According to DFT-PBE, Sc2GaAlO6 (scandium gallium aluminum oxide) in No. 146 has an electron effective mass of 0.61 electron masses.

According to GLLB-SC, Cd2MgZnTe4 (cadmium magnesium zinc telluride) in No. 82 (periodic 1/1 multilayer) has an electron effective mass of 0.13 electron masses.

At the DFT-PBE level, ScNbO4 (scandium niobium oxide) in No. 65 shows an electron effective mass of 0.86 electron masses.

At the PBE+D3 level, Ba4TeSe3 in Pm-3m shows an electron effective mass of 0.39 electron masses.

According to DFT-r2SCAN, Cd4TeSSe2 in P3m1 (1 + 1 superlattice) has an electron effective mass of 0.10 electron masses.

At the DFT (LDA) level, Pb2Sn2SSe3 in No. 6 (periodic 2/2 multilayer) shows an electron effective mass of 0.22 electron masses.

At the r2SCAN+rVV10 level, WMoSe2S2 in P-6m2 (2 + 2 superlattice) shows an electron effective mass of 0.58 electron masses.

At the DFT-PBE level, ZnCdTe2 (zinc cadmium telluride) in No. 156 (periodic 4/4 multilayer) shows an electron effective mass of 0.06 electron masses.